Computed values

Rb4KBi2 (space group No. 166)
functional: HSE
theoretical direct band gap: 0.11 eV

KAlTe2 (space group I-42d)
functional: HSE
theoretical direct band gap: 2.97 eV

BaSrO2 (space group R-3m)
functional: HSE
theoretical direct band gap: 4.27 eV
ρ: 5.70 g/cm^3
ΔE vs. competing phases: 19 meV/atom

NaMgBi (space group Pnma)
functional: HSE06+D3
theoretical direct band gap: 0.83 eV
ρ: 5.51 g/cm^3

H3BO3 (space group No. 148)
functional: HSE
theoretical direct band gap: 8.38 eV

GePBr (space group No. 156)
functional: r²SCAN+rVV10
theoretical direct band gap: 2.09 eV

PbCO3 (space group No. 167)
functional: HSE
theoretical direct band gap: 5.00 eV
ρ: 5.90 g/cm^3
ΔE vs. competing phases: 15 meV/atom
experiment: PbCO3 (Pnma): band gap 4.4 eV; PbCO3 (cerussite, aragonite type, Pnma): density 6.55 g/cm³ (specific gravity)

CsCuHfTe3 (space group Cmcm)
functional: HSE
theoretical direct band gap: 0.33 eV

AgAuH2S2 (space group No. 67)
functional: r²SCAN+D4
theoretical direct band gap: 1.44 eV

K2NiF4-type Cs2CdCl4 (space group No. 139)
functional: HSE
theoretical direct band gap: 5.05 eV

NaMn2AuAs2 (space group I4mm)
functional: HSE
theoretical direct band gap: 1.09 eV

KLaCdO3 (space group No. 160)
functional: HSE
theoretical direct band gap: 3.01 eV

RbAuTe (space group Pmma)
functional: r²SCAN+rVV10
theoretical direct band gap: 1.17 eV

Li2HgBr4 (space group No. 121)
functional: GGA-PBEsol
theoretical direct band gap: 2.43 eV

Cs2RbHgH4F (space group No. 140)
functional: HSE
theoretical direct band gap: 4.52 eV

KLi2BN2 (space group No. 139)
functional: HSE
theoretical direct band gap: 4.96 eV
ρ: 2.18 g/cm^3